Relaxed structures from a DFT study of cleavage through a sheet of interstitial H in the (100) plane of Cu (Fm-3m); 3.92 H per nm² or 1 per 4 primitive cells of the plane, neutral cell, cut between atomic planes 1.79 Å apart

They can include metastable forms, forms that only their symmetry keeps from distorting, and reference structures, such as a clean host or a free molecule. Many lattices were held, and may come from another functional. Learned potentials proposed many of the starting structures, and made any amorphous part.

A slab (32 Cu and 1 H atoms), relaxed in r2SCAN with the first 8 atoms held:
33
Lattice="5.0534 0 0 0 5.0534 0 0 0 25" pbc="T T F"
Cu 0 0 11.61
Cu 2.527 0 11.61
Cu 0 2.527 11.61
Cu 2.527 2.527 11.61
Cu 1.263 1.264 13.397
Cu 3.79 1.264 13.397
Cu 1.263 3.79 13.397
Cu 3.79 3.79 13.397
Cu 1.264 1.264 6.288
Cu 3.789 1.264 6.288
Cu 1.264 3.79 6.289
Cu 3.79 3.79 6.289
Cu 0 0.002 8.021
Cu 0 2.525 8.021
Cu 2.527 2.528 8.021
Cu 2.527 5.052 8.021
Cu 1.265 1.264 9.82
Cu 3.789 1.264 9.82
Cu 1.263 3.79 9.819
Cu 3.791 3.79 9.819
Cu 0 2.528 15.189
Cu 2.527 2.54 15.182
Cu 2.527 5.04 15.182
Cu 0 5.053 15.189
Cu 1.274 1.264 16.951
Cu 3.779 1.264 16.951
Cu 1.242 3.79 17.009
Cu 3.812 3.79 17.009
Cu 2.527 2.534 18.703
Cu 2.527 5.047 18.703
Cu 0 0.019 18.777
Cu 0 2.508 18.777
H 0 1.264 19.828

A slab (32 Cu and 1 H atoms), relaxed in r2SCAN with the first 8 atoms held:
33
Lattice="5.0534 0 0 0 5.0534 0 0 0 25" pbc="T T F"
Cu 0 0 11.61
Cu 2.527 0 11.61
Cu 0 2.526 11.61
Cu 2.527 2.526 11.61
Cu 1.264 1.263 13.397
Cu 3.791 1.263 13.397
Cu 1.264 3.79 13.397
Cu 3.791 3.79 13.397
Cu 1.268 1.258 6.288
Cu 3.795 1.256 6.289
Cu 1.271 3.785 6.289
Cu 3.797 3.783 6.289
Cu 0.006 2.521 8.021
Cu 2.531 2.521 8.021
Cu 0.006 5.049 8.021
Cu 2.531 5.049 8.021
Cu 1.266 1.26 9.821
Cu 3.793 1.26 9.818
Cu 1.267 3.787 9.818
Cu 3.794 3.787 9.819
Cu 2.532 2.538 15.188
Cu 5.043 2.537 15.187
Cu 2.532 5.048 15.187
Cu 5.042 5.048 15.188
Cu 1.258 1.268 16.918
Cu 3.785 1.269 16.97
Cu 1.258 3.795 16.97
Cu 3.784 3.796 17.049
Cu 0.007 0.02 18.743
Cu 2.507 0.02 18.743
Cu 0.007 2.52 18.744
Cu 2.507 2.52 18.743
H 1.257 1.27 19.312

A periodic cell of the crystal with a sheet of the guest (Cu32H), relaxed in r2SCAN with its height free:
{"group": "P-4m2", "cell": {"a": 5.053, "c": 14.437}, "sites": [["Cu", "4j", 0, 0.2482, 0.3096], ["Cu", "4j", 0, 0.2483, 0.5637], ["Cu", "4j", 0, 0.2497, 0.8145], ["Cu", "4j", 0, 0.2503, 0.0618], ["Cu", "4k", 0.2389, 0.5, 0.4325], ["Cu", "4k", 0.248, 0.5, 0.6902], ["Cu", "4k", 0.2501, 0.5, 0.938], ["Cu", "4k", 0.2504, 0.5, 0.1859], ["H", "1c", 0.5, 0.5, 0.5]]}

A periodic cell of the crystal with a sheet of the guest (Cu32H), relaxed in r2SCAN with its height free:
{"group": "P4mm", "cell": {"a": 5.053, "c": 14.398}, "sites": [["Cu", "1a", 0, 0, 0.1896], ["Cu", "1a", 0, 0, 0.4369], ["Cu", "1a", 0, 0, 0.6853], ["Cu", "1a", 0, 0, 0.9324], ["Cu", "1b", 0.5, 0.5, 0.1878], ["Cu", "1b", 0.5, 0.5, 0.4365], ["Cu", "1b", 0.5, 0.5, 0.6856], ["Cu", "1b", 0.5, 0.5, 0.9345], ["Cu", "2c", 0, 0.5, 0.1883], ["Cu", "2c", 0, 0.5, 0.437], ["Cu", "2c", 0, 0.5, 0.6852], ["Cu", "2c", 0, 0.5, 0.9341], ["Cu", "4d", 0.2501, 0.2501, 0.3126], ["Cu", "4d", 0.2501, 0.2501, 0.8097], ["Cu", "4d", 0.2502, 0.2502, 0.5611], ["Cu", "4d", 0.2545, 0.2545, 0.0611], ["H", "1a", 0, 0, 0.0605]]}
